First-principles data

| Compound | Symmetry | System | Theory | Zero phonon line (hole capture at charge -1) [eV] | Relaxation energy (hole capture at charge -1) [eV] | Mean phonon energy (hole capture at charge -1) [meV] | Classical barrier to nonradiative capture (hole capture at charge -1) [eV] | Emission width at 300 K (hole capture at charge -1) [eV] |
|---|---|---|---|---|---|---|---|---|
| silicon carbodiimide nitride (Si2CN4) | No. 41 | platinum on the carbon site | r²SCAN with HSE06 band edges | 3.29 | 1.42 | 60 | 0.61 | 0.76 |